First-principles data

Calculations on the reaction HfCl4 → HfCl3* + Cl* at a full inhibitor layer of pyridine (bound by pyridine → C5H4N* + ½ H2; 4.5 per nm²), less one molecule per cell, on bare TiN(100) (1.78 nm² cell, gas at 10 Pa) with transition-state theory on r²SCAN+rVV10 (remark: not checked against measurements; an unconfirmed saddle; other bonds change too; with estimated vibrations) yield an Arrhenius activation energy E_a with the adsorbed state as initial state, T = 250 °C of 0.98 eV, a lg(A/s⁻¹) for the forward reaction of the adsorbed reactant, T = 250 °C of 13.1, a log10 of the forward rate constant from the adsorbed state (s⁻¹) at 250 °C of 3.7, a log10(k_−1/s⁻¹) for the reverse step at 250 °C of 5.2 and a log10 of the forward rate per site in s⁻¹ at 250 °C, ignoring the reverse reaction of 0.7.
With r²SCAN + T-matrix and Boltzmann transport, we obtain for a titanium dopant on a silicon site (Ti_{Si}) in 4H-silicon carbide (polytype 4H, quasicubic silicon site, 1×10^20 charge-neutral defects per cm³, mean over all directions) (remark: this method missed its lab check) a κ_lat at room temperature with boundary scattering (L = 20 nm) of 26.3 W/m·K, a κ_lat at room temperature with boundary scattering (L = 100 nm) of 58.7 W/m·K and a κ_lat at room temperature with boundary scattering (L = 1000 nm) of 115 W/m·K.
Calculations on an inhibitor layer of pyrrole (bound by pyrrole → C4H4N* + ½ H2) on bare copper(111) (in-plane cell area 1.48 nm²) with RPBE//r²SCAN+rVV10 (remark: r2SCAN+rVV10 missed its lab check on layers' densities and losses) yield a reaction energy per molecule for raising the grafting density from 0 to 0.7 nm⁻² of 1.03 eV, a reaction energy per molecule for raising the grafting density from 0.7 to 1.3 nm⁻² of 1.10 eV, a reaction energy per molecule for raising the grafting density from 1.3 to 2 nm⁻² of 1.19 eV, a reaction energy per molecule for raising the grafting density from 2 to 2.7 nm⁻² of 1.16 eV and a reaction energy per molecule for raising the grafting density from 2.7 to 3.4 nm⁻² of 0.89 eV.
Calculations on the reaction Mo(C2H5)Cp2Cl* → Mo(C2H4)Cp2Cl* + H* on Mo(110) with harmonic transition-state theory on optB88-vdW//rev-vdW-DF2 (remark: the same calculation in rev-vdW-DF2 missed its lab check on barriers; the barrier may be far too high, as the path may not begin at the reactant's lowest pose; only an estimate, as no saddle converged) yield a lg(k_fwd/s⁻¹) at 200 °C of 8.7, a lg(k_fwd/s⁻¹) at 300 °C of 9.4 and a lg(k_fwd/s⁻¹) at 400 °C of 10.0.
With PBE0-D4//rev-vdW-DF2, we obtain for solid Zn(tmeda)(C3H9SeSi)2 (C3H9SeSi has SMILES C[Si](C)(C)[Se-]) (molecular crystal in P21/c with Z = 4 in the primitive cell, ordered approximant of a disordered structure) (remark: the same calculation in rev-vdW-DF2 missed its lab check on differences between like compounds) an E_sub (no ZPE or thermal corrections) of 129.1 kJ mol⁻¹, a ΔH_sub(298 K) estimated as ΔE_static − 2RT of 124.2 kJ mol⁻¹ and a D4 dispersion correction to the static sublimation energy of 118.8 kJ mol⁻¹.
Calculations on the aqueous reaction H2O + SiH(GeH3)2(SiH3) → Si(OH)(GeH3)2(SiH3) + H2 (undissociated molecules at 1 mol/L in pure water, no explicit solvent) with DLPNO-CCSD(T)/CBS//B3LYP-D4 plus ωB97M-V/SMD solvation (remark: checked against only a few measurements) yield a ΔG of reaction (25 °C) of -35.7 kJ mol⁻¹.
With r²SCAN+rVV10, we obtain for a van der Waals heterostructure of monolayer PtSe2 on polar monolayer Ga2Se3 (α-In2Se3 structure) (1×1 on 1×1 cells, the polar layer strained to fit) (remark: not checked against measurements) a biaxial strain of the α-In2Se3-type Ga2Se3 layer of -2.36 %, a magnitude of the electrostatic potential step across a lone α-In2Se3-type Ga2Se3 layer on this lattice of 1.343 V and an in-plane strain ε_xx = ε_yy of the PtSe2 layer of 0.00 %.
Calculations on the third transition state in the aqueous cleavage of the Si-O bond of Si(OSi(OH)3)2(OH)-OSi(OH)3 (a cluster model of SiO2) by acid hydrolysis with H3O⁺ (3 further explicit waters, etchant at 1 mol/L, associative path; at this point: Si-O breaks and H transfer) with B3LYP-D4/C-PCM yield a Si–O(leaving group) distance of 2.289 Å and an imag. freq. (abs. value) of 118 cm-1.
With r²SCAN+rVV10, we obtain for the etch step (*O)2SiF2 + COF2(g) → (*O)SiF3 + *OCOF (COF2 breaking the Si-O back bond; once the site has reacted with 1 HF) on hydroxylated α-cristobalite SiO2(101) (4.9 OH/nm², single silanols) (A_cell = 1.63 nm²) a Si-F distance at the transition state (a bond that the reaction forms) of 1.83 Å, a O-C distance at the transition state (a bond that the reaction forms) of 1.72 Å, a scissile F–C bond length in the transition structure of 1.67 Å, a scissile Si–O bond length in the transition structure of 1.76 Å and a TS imaginary frequency (lower bound) of 282 cm-1.
Calculations on H2/Si(100)-p(2×2), clean surface with buckled dimers (adsorbed as the whole molecule, 0.85 per square nanometre) with r²SCAN+rVV10 yield a net Bader charge of the adsorbate of -0.01 e and a vacuum level shift upon adsorption of -0.03 eV.
Calculations on one W atom on free-standing pristine monolayer 1T-HfSe2 (where it lands) with r²SCAN+rVV10 yield a QTAIM charge of W of 0.44 e, a site-projected moment of W (Hirshfeld scheme) of 0.00 μB, a total magnetic moment of 0 μB, a nearest-neighbour W–Se distance of 2.42 Å and a nearest-neighbour W–Hf distance of 2.89 Å.
Calculations on a vacancy–fluorine defect pair (Va_{O}–F_{O}) in monoclinic hafnium oxide (in the lowest-energy configuration along its migration path) with DD-r²SCAN (remark: a rival form or path lies close; not checked against measurements) yield a relaxation volume in charge state +1 with the Fermi level at the valence band maximum of -2.2 Å^3 and a relaxation volume in charge state +1 with the Fermi level at the conduction band minimum of -0.9 Å^3.
Calculations on the loss of one H atom from adsorbed CH3CH2OH to the Ru(0001) surface, leaving CH3CHOH* and H* with harmonic transition-state theory on r²SCAN+rVV10//rev-vdW-DF2 (remark: the same calculation in rev-vdW-DF2 missed its lab check on barriers) yield a lg(k_fwd/s⁻¹) at 200 °C of 6.9, a lg(k_fwd/s⁻¹) at 300 °C of 7.9, a lg(k_fwd/s⁻¹) at 400 °C of 8.5, a log₁₀(k_−1/s⁻¹), reverse step, per site with θ = 1 for each reacting adsorbate, T = 300 °C of 5.0 and a base-10 logarithm of the reactive sticking coefficient at 300 °C of -0.3.
Calculations on gaseous Te(iPr) (name: isopropyltellurium) with PBE0-D3(BJ)//ωB97X-D3(BJ) (remark: not checked against measurements; a structure keeps a stray imaginary mode) yield an IE_v of 8.06 eV, an adiabatic ionisation potential (AIP) of 8.04 eV, a vertical electron affinity of 1.66 eV and an EA_adiab of 1.70 eV.
Calculations on the Si–O bond-breaking reaction of Si(OH)3-OHf(OH)3 (a molecular model of hafnium silicate) with HF and H3O⁺ acting together in water (with 3 extra water molecules treated explicitly, 1 mol L⁻¹ preassembled etchant, via an associative pathway) with ωB97M-V/C-PCM//B3LYP-D4 (remark: this method missed its lab check; a structure keeps a stray imaginary mode; includes the metal's uptake of water; the metal may hold too few waters; forms with a further bridge, which can be much lower, were left out) yield a free energy of TS1 (Si–F formation with H transfer) relative to the isolated reactants at 25 °C of -66.8 kJ mol⁻¹.
With scalar-relativistic MP2, we obtain for a free pair of neutral molybdenum and antimony atoms (most stable electronic state found, E = 0 for the dissociated atoms) (remark: not checked against measurements) an interaction energy at a separation of 0.8 Å of 608.1 eV, an interaction energy at a separation of 0.9 Å of 379.0 eV, an interaction energy at a separation of 1 Å of 246.3 eV, an interaction energy at a separation of 1.1 Å of 163.5 eV, an interaction energy at a separation of 1.2 Å of 109.2 eV and an interaction energy at a separation of 1.3 Å of 73.00 eV.
Calculations on the gas-phase dissociative ionization e⁻ + Mo(NtBu)2Br2 → Mo(NtBu)Br2 + NtBu⁺ (rearranged) + 2 e⁻ with B2GP-PLYP-D3(BJ)//ωB97X-D3(BJ) (remark: not checked against measurements; the double hybrid and the other functionals disagree) yield a thermochemical threshold E_th(0 K) of 11.19 eV.
Calculations on a Zn atom (bonded to 4 O; 3.52 Å from the defect) at an O vacancy holding one H (charge -1; as H on metal; the missing O was bonded to 3 In and 1 Zn; nearest metals Zn at 1.7 Å, In at 2.0 Å, In at 2.3 Å, In at 2.3 Å and Zn at 3.0 Å) in amorphous-phase InGaZnO4 with LAK on r²SCAN geometries (remark: such values missed their lab check; a learned potential made the glass; it may ionize in a larger cell; metals trap two of the electrons, and in HSE06 such forms are almost never as stable as charge +1) yield a QCC C_Q for Zn-67 of 49.3 MHz.
With LDA on r²SCAN+rVV10 geometries, we obtain for substitutional Fe on the Ti site at the 180° domain wall lying in the (100) plane of tetragonal PbTiO3 (strained to match SrTiO3 in a and b, defect carrying charge -1 at (0.5, 0.5, 0.5) in units of the non-polar parent's lattice vectors, sheet density of one defect per 65 Å² of wall, wall translated with a flat profile) (remark: not checked against measurements; may not be converged with the cell's length) a domain-wall propagation barrier in the absence of the defect, at equal wall area of 0.360 eV.
Calculations on CH3N(ads) → CH3(ads) + N(ads) on Si-terminated Mo3Si(110) with harmonic transition-state theory on rev-vdW-DF2 (remark: this method missed its lab check on barriers) yield a lg(k_fwd/s⁻¹) at 200 °C of -5.2, a lg(k_fwd/s⁻¹) at 300 °C of -2.0, a lg(k_fwd/s⁻¹) at 400 °C of 0.3 and a log₁₀(k_−1/s⁻¹), reverse step, per site with θ = 1 for each reacting adsorbate, T = 300 °C of -1.4.
Calculations on a Zn atom (bonded to 4 O at 1.95 to 2.07 Å) in amorphous multicomponent oxide with In, Ga and Zn cations in a mole ratio of 3:1:1 (defect-free, melt-quenched sample 3) with r²SCAN (remark: such values missed their lab check; a learned potential made the glass) yield a QCC C_Q for Zn-67 of 16.9 MHz and an EFG tensor asymmetry of 0.46.
With ωB97M-V//ωB97X-D3(BJ), we obtain for gaseous W((CH3)3CNH)Cl4 a spin multiplicity M of the ground electronic state of 2.
With r²SCAN, we obtain for Pca2₁ Hf0.5Zr0.5O2 with 6.25% Sc on cation sites, compensated by vacancies on 1.56% of O sites (-1% biaxially strained (001) film, disorder represented by a single Hf15Zr15Sc2O63 SQS, concerted polarization flip along the tetragonal pathway) (remark: the same calculation in r2SCAN+rVV10 missed its lab check; real films switch at far lower fields) an intrinsic coercive field for forward switching, from the steepest slope of the energy path of 11.6 MV/cm and a backward intrinsic coercive field (maximum-slope estimate from the switching path) of 11.0 MV/cm.
Calculations on a free pair of neutral boron and tellurium atoms (lowest electronic state found, head-on collision, vs. center-of-mass energy) with scalar-relativistic PBE0 (remark: not checked against measurements) yield a r_min(E = 1000 eV) of 0.4065 Å and a r_min(E = 3000 eV) of 0.2561 Å.
Calculations on reacted MeSH (split into CH3S (on W) and H (on W)) on clean (110) surface of tungsten (adsorption density 0.88 nm⁻²) with r²SCAN on r²SCAN+rVV10 geometries (remark: other products may be lower) yield a Φ_(surface+adsorbate) of 4.15 eV.
Calculations on CF3COOH adsorbed on amorphous Si3N4, surface groups: 4.3 NH2/nm² + 4.3 NH/nm² (in-plane cell area 1.16 nm²) with r²SCAN+rVV10 (remark: one patch of a glass that a learned potential made; the slab has a lower form) yield an adsorption-induced change in cell dipole moment, positive with the positive end outward of -0.47 e Å, a zero-point energy correction to the adsorption energy of -0.01 eV and a harmonic adsorption entropy at 250 °C and 1 bar of -178 J/(mol K).
Calculations on the gas-phase ion-pair formation e⁻ + Ir(acac)(cod) → Ir(acac)⁻ + cod⁺ + e⁻ (acac: acetylacetonato, cod: 1,5-cyclooctadiene) with B2GP-PLYP-D3(BJ)//ωB97X-D3(BJ) (remark: not checked against measurements; a ground state's spin is unsure) yield a thermochemical threshold E_th(0 K) of 13.37 eV.
Calculations on tetragonal ZrO2 (P42/nmc) containing 12.5 at.% Si (cation basis) aggregated on adjacent cation sites (no applied stress or strain, modeled with a Zr28Si4O64 cell) with r²SCAN (remark: not checked against measurements; the tetragonal cell is distorted, and is tetragonal only on average) yield a shortest cell edge in the pseudocubic setting of 5.053 Å, an intermediate-length cell edge in the pseudocubic setting of 5.076 Å and a longest pseudocubic lattice parameter of 5.197 Å.
Calculations on the reaction Ru(CO)3(dmbd·H)* + H2 → RuH(CO)3* + dmbd·H2 on amorphous Ta2O5 with 4.7 OH per nm², carrying the product of O-H* + Ru(dmbd)(CO)3 → O-Ru(CO)3(dmbd·H)* (A = 1.27 nm², P = 10 Pa) with transition-state theory on r²SCAN+rVV10 (remark: not checked against measurements; a higher saddle may lie on the way; one patch of a glass that a learned potential made; the precursor's own reaction is doubtful; the slab has a lower form) yield an Arrhenius activation energy E_a with the adsorbed state as initial state, T = 250 °C of 0.73 eV, a lg(A/s⁻¹) for the forward reaction of the adsorbed reactant, T = 250 °C of 10.7, a log10 of the forward rate constant from the adsorbed state (s⁻¹) at 250 °C of 3.7, a log10(k_−1/s⁻¹) for the reverse step at 250 °C of 6.0 and a log10 of the reactive uptake coefficient at 250 °C of -8.8.
With r²SCAN ΔSCF, we obtain for an O atom (neighbours In at 2.10 Å (which has 4 O), Zn at 2.14 Å (5 O), In at 2.16 Å (5 O), Zn at 2.24 Å (5 O)) in amorphous multicomponent oxide with In, Ga and Zn cations in a mole ratio of 5:1:6 (defect-free, melt-quenched sample 2) (remark: not checked against measurements; a learned potential made the glass) an O 1s core-level binding energy shift relative to the O average in the defect-free film of 0.06 eV.
With r²SCAN-D4//ωB97X-D3(BJ), we obtain for the dissociative attachment of a free electron to AlBrI2 (gas phase, products AlI2⁻ and Br) (remark: not checked against measurements) a thermochemical threshold E_th(0 K) of 1.65 eV.
Calculations on the reaction Zr* + 4 F* + 2 pyridine(g) → Zr vacancy + ZrF4(py)2(g) (py = pyridine) at a top Zr atom (originally bonded to already come out onto the surface, 6.4 Å from its site, and has 6 F) on fluorinated (-111) facet of m-ZrO2 carrying 18.0 F per square nanometre (reconstructed surface, 1.33 nm² cell) with HSE06-D3(BJ)//r²SCAN+rVV10 (remark: not checked against measurements; the surface has many rebuilt forms, and lower ones may exist; the surface is metastable, as it has a lower form) yield a ΔE_overall per atom removed of 0.44 eV.